Calculated properties

transition-state theory on r²SCAN+rVV10 predicts that the reaction [C4H12NSi]* + Ru(tmm)(CO)3 → [C4H12NSi]Ru(tmm)(CO)2* + CO (Ru(tmm)(CO)3 = tricarbonyl(trimethylenemethane)ruthenium) at a full inhibitor layer of bis(dimethylamino)dimethylsilane (bound by SiMe2(NMe2)2 + H* → SiC4H12N* + C2H7N; 2.0 per nm²), less one molecule per cell, on amorphous TiO2 with 4.1 OH per nm² (1.46 nm² cell, gas at 10 Pa) (remark: not checked against measurements; an unconfirmed saddle; one patch of a glass that a learned potential made; with estimated vibrations) has a log10 of the first-order pre-exponential factor for reaction of the adsorbed species in s⁻¹ at 250 °C of 12.8 and a log10 of the rate constant from the adsorbed state in s⁻¹ at 250 °C of -8.8.
r²SCAN with HSE06 band edges gives an As-for-Dy substitution in cubic Dy₂O₃ (site 8a, first coordination shell 6 × O, average site–O distance 2.28 Å) (remark: such peaks were too low in GaN) a free-to-bound emission peak (radiative hole capture, initial q = -2) of 2.87 eV.
binary-encounter-Bethe (BEB) theory on Hartree-Fock orbitals with an ωB97M-V threshold predicts that gaseous NC4H8 (name: the neutral radical of the pyrrolidino ligand) has a maximum total electron ionization cross section σ_max of 11.6 Å².
rev-vdW-DF2//r²SCAN+rVV10 gives the removal of one surface atom as InCl3(g) on initially bare amorphous InGaZnO₄ surface at an adsorbed HCl coverage of 12.0 nm⁻² (surface unit cell of 1.16 nm²) (remark: not checked against measurements; a rebuilt layer, which a real surface needn't reach; an upper bound; one patch of a glass that a learned potential made) a ΔE_removal at the most favorable site found, with any ligands drawn from the surface of 1.89 eV.
r²SCAN+rVV10 gives the reaction Al-O + HF → Al-F + H-O of one molecule with one Al-O bond in non-crystalline Al₂O₃ (attack at the Al of one AlO5 unit, on a typical 1.91 Å bond whose leaving O is shared by 4 Al at 91°, 92° and 156° to it) (remark: this method missed its lab check on reaction energies; a learned potential made the glass; the search is unsure in glasses with a metal; the molecule splits at another bond first; the attacked bond doesn't fully break) a free energy change of the reaction at 25 °C with every gaseous species at 1 bar of 0.69 eV, a free energy change of the reaction at 400 °C with every gaseous species at 1 bar of 1.29 eV and a free energy change of the reaction at 900 °C with every gaseous species at 1 bar of 2.06 eV.
r²SCAN + Landauer transport gives an interstitial oxygen impurity at the asymmetric Σ75 (3 -4 0)/(2 -11 10) grain boundary with 52.2° misorientation in RuAl (CsCl structure) (MLIP stability rank 90/127 (rank 1 most stable), solute coverage 0.75 atoms/nm²) (remark: this method missed its lab check on pure metals' clean boundaries) an additional specific resistance due to the solute of 0.268 fΩ m², an AR of 1.61 fΩ m², a 1 − T̄ for electrons incident from the (3 -4 0) grain (T̄ = mean transmission probability) of 68.6 %, a 1 − T̄ for electrons incident from the (2 -11 10) grain (T̄ = mean transmission probability) of 68.7 % and a specific Landauer conductance (per unit area) of 0.4267 ×10¹⁵ S/m².
HSE06 on r²SCAN geometries gives a Zn atom (bonded to 4 O; 3.90 Å from the defect) at an O vacancy holding two H (charge 0; as two H on metals; the missing O was bonded to 1 In and 3 Zn; nearest metals Zn at 2.0 Å, Zn at 2.1 Å, In at 2.4 Å, Zn at 2.6 Å and Zn at 2.6 Å) in amorphous InZnO_x (In/Zn = 1/5) (remark: such values missed their lab check; a learned potential made the glass) a ⁶⁷Zn quadrupolar coupling constant C_Q of 19.2 MHz.
scalar-relativistic LDA predicts that a free pair of neutral arsenic and cadmium atoms (energies in the center-of-mass system, classical scattering by the repulsive branch of the lowest state identified) (remark: not checked against measurements) has a σm at 100 eV of 4.49 Å², a σm at 300 eV of 2.92 Å², a σm at 1000 eV of 1.62 Å² and a σm at 3000 eV of 0.849 Å².
ωB97X-D3(BJ) predicts that gaseous CFBr2I⁺ (doublet, cation of: dibromofluoroiodomethane) has a Hirshfeld partial charge on carbon of 0.06 e, a Hirshfeld partial charge on fluorine of -0.01 e, a Hirshfeld q_min(Br) of 0.16 e, a Hirshfeld charge of the most positive bromine atom of 0.27 e, a Hirshfeld partial charge on iodine of 0.51 e and a Hirshfeld spin population on the C atom of 0.02.
HSE06 on r²SCAN geometries gives an In atom (with a share of the trapped electrons; neighbours O at 2.11, 2.20, 2.21 and 2.22 Å; nearest metal In at 3.11 Å; 1.69 Å from the defect) at an O vacancy (charge 0; the missing O was bonded to 3 In; nearest metals In at 1.7 Å, In at 2.0 Å, In at 2.6 Å, In at 3.8 Å and In at 3.8 Å) in amorphous In₂O₃ (a-In₂O₃) (remark: such values missed their lab check, which had only other elements; a learned potential made the glass; it may ionize in a larger cell; the sign means little, as η is near 1) a ¹¹⁵In nuclear quadrupole coupling constant (C_Q) of -156 MHz and a ηQ of 0.90.
HSE06 on r²SCAN+rVV10 geometries predicts that polar orthorhombic HfO₂ whose cation sites are 12.5% Y and 6.25% Ge, with 3.12% of the O sites vacant to compensate (stress-free, one SQS (Hf₂₆Y₄Ge₂O₆₂), homogeneous switching, polar layers become spacers and spacers become polar) has a calculated electronic band gap (at the transition state) of 5.4 eV.
transition-state theory on r²SCAN+rVV10 gives the reaction Si-CH3 + H2 → Si-H + CH4 of one molecule with one Si-CH3 bond in organosilicate glass (SiCOH) with one methyl group to each Si (modelled as Si22C22O33H66) (at one 1.85 Å bond picked for a low transition state, with the attacked Si bonded to 2 O and 2 C, and the leaving C to 3 H and 1 Si at angles of 111°, 111° and 113° to the bond) (remark: not checked against measurements; the glass is a bond-switching model; other bonds change too; may be several orders of magnitude too high; no tunnelling or back reaction) a log10 of the first-order rate constant in s⁻¹ at 25 °C for a molecule adjacent to the bond of -39.6 and a log₁₀ k_eff (effective rate per bond in s⁻¹, equilibrium with 1 bar gas, 25 °C) of -42.3.
rev-vdW-DF2 gives CH3CH adsorbed on Pt(111) a q_Bader(ads) of 0.04 e, a change in work function due to adsorption of one adsorbate per 1.29 nm² of -0.50 eV and a highest harmonic vibrational frequency of the adsorbate of 2968 cm⁻¹.
r²SCAN+rVV10 predicts that the etch step *TaBr3 + *Br → TaBr4(g) (the Ta is an adatom, and takes Br from the terrace) on Br-covered Ta(110) (3.3 Br atoms per nm² on the terrace) (surface unit cell of 1.23 nm²) (remark: a structure isn't fully relaxed; its electronic state is in doubt; the saddle may be that of another motion) has a net Bader charge on the reacting Br atom at the saddle point of -0.61 e.
LAK ΔSCF on r²SCAN geometries gives an O atom (neighbours Ga at 1.85 Å (which has 4 O), Zn at 2.03 Å (4 O), In at 2.12 Å (5 O); 3.22 Å from the defect) at an O vacancy (charge 0; the missing O was bonded to 3 In; nearest metals In at 1.3 Å, In at 2.2 Å, In at 3.0 Å, Zn at 3.3 Å and In at 3.3 Å) in amorphous phase of In-Ga-Zn-O with 5:1:6 cation stoichiometry (remark: not checked against measurements; a learned potential made the glass; includes a lasting rearrangement of the glass) an O 1s core-level binding energy shift relative to the O average in the defect-free film of -0.05 eV.
PBE0-D3(BJ)//ωB97X-D3(BJ) gives gaseous Cu(acac)(N2) (name: (acetylacetonato)(dinitrogen)copper) (remark: not checked against measurements) an adiabatic IP of 7.81 eV.
r²SCAN-D4//ωB97X-D3(BJ) predicts that gaseous RuCl3(NH2) (name: amidotrichlororuthenium) has a singlet–triplet electronic energy gap (ET − ES) of 0.13 eV.
B2GP-PLYP-D3(BJ)//ωB97X-D3(BJ) gives the gas-phase ion-pair formation e⁻ + Ru(acac)2(CO)2 → Ru(acac)2(CO)⁻ + CO⁺ + e⁻ (acac: acetylacetonato) (remark: not checked against measurements) a thermodynamic threshold energy at 0 K of 14.64 eV.
HSE06 ΔSCF on r²SCAN geometries gives Sb on Si's site next to interstitial F in diamond cubic Si [Fd-3m] (charge 0, atom: F with 1 Si at 1.76 Å, part of the defect) (remark: such values missed their lab check, which had only other elements; one k-point can split like atoms by about 0.3 eV) a F 1s BE shift referenced to the F_i defect with charge +1 of -3.60 eV.
harmonic transition-state theory on r²SCAN+rVV10//rev-vdW-DF2 gives the decomposition of adsorbed SiCl₃N(C(CH₃)(NCH₃))(CH₃) to adsorbed N,N'-dimethylacetamidinate and adsorbed SiCl₃ over Si-terminated NiSi₂(111) (Me-amd: N,N'-dimethylacetamidinate) (remark: the same calculation in rev-vdW-DF2 missed its lab check on barriers; only an estimate, as no saddle converged) a common logarithm of the rate constant of the back reaction in s⁻¹ per site, at 300 °C and unit coverages of -7.2 and a log10 of the reactive sticking probability at 300 °C of -9.8.
PBE0-D3(BJ) predicts that gaseous Ti(NMe2)2 has a broken-symmetry singlet–triplet energy difference, E(BS singlet) − E(triplet) of 33.0 kJ mol⁻¹.
r2SCAN predicts that a pair made of a B-for-Al substitution and a Si-for-Al substitution in AlN (charge +1, atom: Si with 4 N at 1.72 to 1.79 Å, part of the defect) has a Si Bader charge q (ground state) of 3.02 e.
HSE06 on r²SCAN geometries gives slip by 1/3[-12-10] on (10-10) in BN [P63mc] (between atomic planes 1.47 Å apart) (remark: not checked against measurements; the true top may lie between two points) a γus (normal and lateral relaxation) of 4270 mJ/m².
RPBE//r²SCAN+rVV10 predicts that the reaction RuCp2 → C10H9Ru* + H* (by C-H scission; RuCp2 = bis(cyclopentadienyl)ruthenium) on bare ruthenium(0001) (1.01 nm² surface unit cell) (remark: r2SCAN+rVV10 missed its lab check on barriers; a higher saddle may lie on the way; crowded by its periodic images; the adsorbed molecule has a nearly broken bond) has an activation energy Ea referenced to the adsorbed state of 0.63 eV.